First-principles data

## Sc2VO4 (P-1)
r2SCAN meta-GGA results
volume: 11.3 A^3/atom

## TlLaO2 (R-3m)
r2SCAN+rVV10 results
total magnetic moment per atom: 0.00 μ_B/atom

## K2AlBrCl4 (Pbcm)
r2SCAN+rVV10 results
bulk modulus B0: 11 GPa

## yttrium monoaluminate (YAlO3) (P6_3cm)
r2SCAN meta-GGA results
ΔHf: -3.54 eV atom⁻¹
experiment: YAlO3 (perovskite, Pnma): formation enthalpy -1813.4 kJ/mol (298 K)

## Li3Zn4NbS8 (P-4), (111) surface
r2SCAN meta-GGA results
surface energy γ: 0.42 J m-2

## La2Y3TaWO12 (C2)
r2SCAN meta-GGA results
modulus of rigidity: 69 GPa
Young modulus: 180 GPa

## Mg4W3TeO16 (P2), (010) surface
r2SCAN meta-GGA results
surface energy γ: 0.78 J m-2

## ScBeAlC2 (P3m1)
r2SCAN meta-GGA results
theoretical band gap: 0.57 eV

## Mg3NiO4 (Cm)
r2SCANh results
ΔHf: -2.40 eV atom⁻¹

## TaW2Ge (P4/nmm)
DFT (PBEsol) results
bulk modulus B0: 231 GPa

## pyrochlore lutetium stannate
HSE06 hybrid DFT results
theoretical minimum direct band gap: 4.42 eV
theoretical E_gap with SO coupling: 4.40 eV

## LiCuO2 (P2_1/c)
a learned potential, on slabs that it relaxed and DFT didn't results
area-weighted surface energy of the Wulff shape (MLIP-relaxed slabs, no DFT relaxation): 0.97 J m-2
Wulff area fraction of the main facet family from slabs relaxed with a machine-learning potential but not with DFT: 34 %
flatness of the equilibrium crystal shape from slabs relaxed with a machine-learning potential rather than DFT: 2.27
Wulff shape elongation (MLIP-relaxed slabs, no DFT relaxation): 1.16
sphericity of the equilibrium crystal shape from slabs relaxed with a machine-learning potential rather than DFT: 0.81

## Na2LiBa4AgTe4F4 (P222)
r2SCAN+rVV10 results
bulk modulus B0: 40 GPa

## Co3Ge2 (Pnma)
r2SCAN meta-GGA results
volume: 12.6 A^3/atom

## Mo5N3 (P6_3/mmc)
r2SCAN meta-GGA results
volume: 11.5 A^3/atom

## MgAl10O16 (R3m)
r2SCAN meta-GGA results
density ρ: 3.64 g/cm³
signed distance to the hull of all other phases (positive above): 30 meV per atom
E_coh per atom: 6.34 eV atom⁻¹